First-principles data

HSE06 ΔSCF on r²SCAN+rVV10 geometries run on amorphous InGaZnO4 bearing 6.9 OH groups per square nanometer, C atom (in C10H14InO4; bonded to O and 2 C; one of 4 alike) of the adsorbed product of the step O-H* + In(acac)3 → O-In(acac)2* + Hacac, coverage 0.86 per nm² (remark: not checked against measurements; one small patch, and a learned potential made the glass; the surface is metastable, as it has a lower form; the product may have lower forms; less sure, as electrons probably drifted into a level that the hole pulls down) finished: core-level C 1s binding-energy shift (relative to C bonded to O and 2 C in gaseous In(acac)3) = -0.14 eV
r²SCAN ΔSCF on r²SCAN+rVV10 geometries run on bare Cu(111), C atom (in C6H15InN; bonded to 2 H, C and In) of reacted (3-dimethylaminopropyl)dimethylindium (split into C6H15InN (on Cu) and CH3 (on Cu)), coverage 1.14 per nm² (remark: not checked against measurements; other products may be lower) finished: core-level C 1s binding-energy shift (relative to C bonded to 2 H, C and In in gaseous InMe2(dmp), after adding the adsorbate-free surface's work function) = -0.34 eV, initial-state part of the C 1s shift (relative to C bonded to 2 H, C and In in gaseous InMe2(dmp), after adding the adsorbate-free surface's work function) = 1.68 eV, final-state (screening) part of the C 1s shift (relative to C bonded to 2 H, C and In in gaseous InMe2(dmp), after adding the adsorbate-free surface's work function) = -2.02 eV